DFT results

## α-GaN, interstitial lithium next to a lithium-for-gallium substitution, charge 0, spin 1/2, about Cs symmetry, nucleus: N with 4 Ga at 1.93 to 1.95 Å, 2.98 Å from the atom with the most spin, mean of 2 alike
r²SCAN on HSE06 geometries results
remark: in a test radical the isotropic part was over 25% off the all-electron value
a_iso(¹⁴N): 4.32 MHz
¹⁴N anisotropic hyperfine constant b (A∥ = a + 2b): 3.34 MHz

## 2H-AlN, cobalt-for-aluminum substitution, charge -2, spin 1, about C1 symmetry, nucleus: N with 4 Al at 1.88 to 1.90 Å, 3.14 Å from the atom with the most spin
PBEsol on HSE06 geometries results
a_iso(¹⁴N): 2.50 MHz
¹⁴N anisotropic hyperfine constant b (A∥ = a + 2b): 0.43 MHz
¹⁴N nuclear quadrupole coupling constant: -0.06 MHz
net unpaired spin inside the atomic Voronoi polyhedron: 0.015 electrons